Computed values

## Hf4ZrS9Te in P3m1
optB88-vdW results
mean density of states in a window of roughly ±0.4 eV centred on E$_{F}$: 0.166 states/eV per atom

## rhombohedral Sn$_{2}$NiCu$_{2}$Ag$_{3}$ in R3m, at 4 GPa
DFT (PBEsol) results
mean density of states in a window of roughly ±0.2 eV centred on E$_{F}$: 0.318 states/eV per atom

## monoclinic In$_{2}$BiSbTe$_{6}$ in Cm
DFT-LDA results
mean density of states in a window of roughly ±0.2 eV centred on E$_{F}$: 0.143 states/eV per atom

## trigonal PbGe$_{3}$C$_{2}$ in P3m1, on the lattice of SnGe3C2
HSE06 hybrid DFT results
theoretical E$_{g}$: 0.00 eV